r²SCAN predicts that the tetragonal Ge1 O8 Zr3 (112) surface in I-42m (remark: from the mean of two faces 0.8 eV apart) has a depth of the valence band maximum below the vacuum level in semilocal DFT of 7.87 eV and an EA (semi-local DFT) of 3.27 eV.
r2SCAN+rVV10 gives the tetragonal Ca1 Sn4 Te5 (001) surface in I4/mmm (against: InP) (remark: about 0.5 eV more on a face of like energy) a depth of the valence band maximum below the vacuum level in semilocal DFT of 3.97 eV and an EA (semi-local DFT) of 3.57 eV.
r2SCAN+rVV10 predicts that the (010) surface of TiGeO4 in Cmmm (against: TiO2) has a depth of the valence band maximum below the vacuum level in semilocal DFT of 8.21 eV and an EA (semi-local DFT) of 6.50 eV.
r2SCAN+rVV10 predicts that the monoclinic Ga1 Mg2 N4 P1 (010) surface in Pc (against: CdTe) has a depth of the valence band maximum below the vacuum level in semilocal DFT of 5.31 eV and an EA (semi-local DFT) of 1.32 eV.
r²SCAN predicts that the orthorhombic O7 Sn2 Ta2 (010) surface in Cmc2₁ (atoms: as cut) has a depth of the valence band maximum below the vacuum level in semilocal DFT of 5.10 eV and an EA (semi-local DFT) of 2.94 eV.
r2SCAN+rVV10 predicts that the triclinic As1 Bi2 S2 (001) surface in P-1 has a depth of the valence band maximum below the vacuum level in semilocal DFT of 5.79 eV and an EA (semi-local DFT) of 5.10 eV.
r2SCAN+rVV10 gives the triclinic Bi8 S9 Se3 (001) surface in P-1 (atoms: as cut) a depth of the valence band maximum below the vacuum level in semilocal DFT of 5.57 eV and an EA (semi-local DFT) of 4.24 eV.
r2SCAN+rVV10 predicts that the monoclinic Al1 As1 Ga2 Se3 (010) surface in Cm has a depth of the valence band maximum below the vacuum level in semilocal DFT of 5.63 eV and an EA (semi-local DFT) of 4.47 eV.
r2SCAN+rVV10 gives the orthorhombic Cu1 In3 Sb2 Te2 (010) surface in Fmm2 a depth of the valence band maximum below the vacuum level in semilocal DFT of 4.61 eV and an EA (semi-local DFT) of 4.34 eV.
r2SCAN+rVV10 predicts that the (100) surface of Rb2ZnGeTe4 in I-42m has a depth of the valence band maximum below the vacuum level in semilocal DFT of 5.27 eV and an EA (semi-local DFT) of 4.59 eV.
r²SCAN predicts that the orthorhombic O4 Pd1 Pr2 (111) surface in Cmce (remark: about 0.7 eV more on a face of like energy; 4f levels left out) has a depth of the valence band maximum below the vacuum level in semilocal DFT of 4.48 eV and an EA (semi-local DFT) of 4.13 eV.
r²SCAN gives the (101) surface of SrAu2F8 in I422 a depth of the valence band maximum below the vacuum level in semilocal DFT of 9.19 eV and an EA (semi-local DFT) of 6.45 eV.
r2SCAN+rVV10 gives the orthorhombic Ca1 Se4 Tb2 (001) surface in Pnma (remark: 4f levels left out) a depth of the valence band maximum below the vacuum level in semilocal DFT of 5.65 eV and an EA (semi-local DFT) of 4.20 eV.
r2SCAN+rVV10 predicts that the tetragonal Ag2 Be1 Si1 Te4 (102) surface in I-4 (against: CdTe) (remark: a learned potential puts a cut that couldn't be used 0.06 J/m² lower) has a depth of the valence band maximum below the vacuum level in semilocal DFT of 5.33 eV and an EA (semi-local DFT) of 4.08 eV.
r2SCAN+rVV10 predicts that the CuAu-ordered GaAlAs₂ (100) surface has a depth of the valence band maximum below the vacuum level in semilocal DFT of 5.37 eV and an EA (semi-local DFT) of 3.90 eV.
r²SCAN gives the (1-10) surface of Zr3SnO8 in P1 (remark: from the mean of two faces 0.5 eV apart; about 1.2 eV more on a face of like energy) a depth of the valence band maximum below the vacuum level in semilocal DFT of 6.40 eV and an EA (semi-local DFT) of 2.35 eV.
r2SCAN+rVV10 predicts that the orthorhombic Ba1 N2 Si1 (001) surface in Cmce has a depth of the valence band maximum below the vacuum level in semilocal DFT of 3.59 eV and an EA (semi-local DFT) of 0.19 eV.
r2SCAN+rVV10 gives the (110) surface of K4ZrSe4 in P42/nmc a depth of the valence band maximum below the vacuum level in semilocal DFT of 4.60 eV and an EA (semi-local DFT) of 1.38 eV.
r2SCAN+rVV10 gives the (110) surface of AgZnGaS3 in I-42d a depth of the valence band maximum below the vacuum level in semilocal DFT of 6.06 eV and an EA (semi-local DFT) of 4.31 eV.
r2SCAN+rVV10 predicts that the cubic In1 O6 Y3 (111) surface in Ia-3 has a depth of the valence band maximum below the vacuum level in semilocal DFT of 6.31 eV and an EA (semi-local DFT) of 3.36 eV.
r2SCAN+rVV10 gives the (10-14) surface of RbBiTe2 in R-3m (atoms: as cut) a depth of the valence band maximum below the vacuum level in semilocal DFT of 5.15 eV and an EA (semi-local DFT) of 3.77 eV.
r2SCAN+rVV10 gives the tetragonal Se3 Te1 Zn4 (110) surface in I-42m (against: water) a depth of the valence band maximum below the vacuum level in semilocal DFT of 5.78 eV and an EA (semi-local DFT) of 4.04 eV.
r2SCAN+rVV10 gives the (110) surface of Tl3TaSe2S2 in P-421m (against: GaAs) (remark: the crystal distorts in a learned potential) a depth of the valence band maximum below the vacuum level in semilocal DFT of 5.55 eV and an EA (semi-local DFT) of 2.96 eV.
r2SCAN+D3 gives the tetragonal F12 Sb2 Sr1 (001) surface in P-4m2 a depth of the valence band maximum below the vacuum level in semilocal DFT of 10.98 eV and an EA (semi-local DFT) of 4.92 eV.
r2SCAN+rVV10 predicts that the (100) surface of GeSiSe3 in P21/c has a depth of the valence band maximum below the vacuum level in semilocal DFT of 5.60 eV and an EA (semi-local DFT) of 3.93 eV.
r2SCAN+rVV10 gives the orthorhombic Cd1 Cs1 Nd1 Te3 (100) surface in Cmcm (atoms: as cut, against: water) (remark: a learned potential puts a cut that couldn't be used 0.05 J/m² lower; 4f levels left out) a depth of the valence band maximum below the vacuum level in semilocal DFT of 4.45 eV, an EA (semi-local DFT) of 2.84 eV, a band-edge margin for H₂ production at pH 7 with no hybrid-functional correction of 1.19 eV, a VBM depth below the O₂/H₂O level at pH 7 (semi-local functional) of -0.80 eV and a minimum band-edge margin for straddling the water redox potentials at neutral pH at the semi-local level of -0.80 eV.
r2SCAN+rVV10 predicts that the orthorhombic Bi1 In1 Se1 (100) surface in Pnma (atoms: as cut) has a depth of the valence band maximum below the vacuum level in semilocal DFT of 5.02 eV and an EA (semi-local DFT) of 4.18 eV.
r2SCAN+rVV10 gives the chalcopyrite CuAlTe₂ (110) surface (atoms: as cut, against: CdTe) a depth of the valence band maximum below the vacuum level in semilocal DFT of 4.85 eV and an EA (semi-local DFT) of 3.16 eV.
r²SCAN predicts that the tetragonal Cd2 Se1 Te1 (110) surface in I-42d has a depth of the valence band maximum below the vacuum level in semilocal DFT of 5.70 eV and an EA (semi-local DFT) of 4.67 eV.
r²SCAN predicts that the rhombohedral Al2 Ca3 O6 (01-12) surface in R-3m (remark: a learned potential puts a cut that couldn't be used 0.13 J/m² lower; the crystal distorts in a learned potential) has a depth of the valence band maximum below the vacuum level in semilocal DFT of 4.03 eV and an EA (semi-local DFT) of 0.23 eV.
r2SCAN+D3 predicts that the tetragonal Mg4 Se1 Te3 (100) surface in P-4m2 has a depth of the valence band maximum below the vacuum level in semilocal DFT of 6.14 eV and an EA (semi-local DFT) of 3.30 eV.
r2SCAN+rVV10 gives the tetragonal Ag2 Hg1 Si1 Te4 (102) surface in I-4 (remark: a learned potential puts a cut that couldn't be used 0.07 J/m² lower) a depth of the valence band maximum below the vacuum level in semilocal DFT of 5.27 eV and an EA (semi-local DFT) of 4.55 eV.